Simulation summary

| formula | symmetry | theory | result |
|---|---|---|---|
| C6H3N5 | P21/c, no. 14 | r²SCAN+rVV10 | electron m* at 10° relative to [101] 2.3 m_e; electron m* at 3° relative to [10−1] 7.0 m_e; electron effective mass me* along the b direction 32 m_e |
| Pt2ZnIn | P4/mmm, no. 123 | r2SCAN meta-GGA | In 5p orbital occupancy per atom 2.3; EF-referenced center of mass of the occupied In 5p partial DOS -4.94 eV |